DFT results

With optB86b-vdW, we obtain for a parallel bilayer of BN midway between Ab Bc and Ab Ca stacking (at +1% biaxial strain, sites lettered from the bottom, anions in capitals) (remark: not checked against measurements; sensitive to the choice of valence shells) an energy relative to Ab Bc stacking of 4.62 meV per unit cell and an interlayer distance between facing atomic planes of 3.307 angstrom.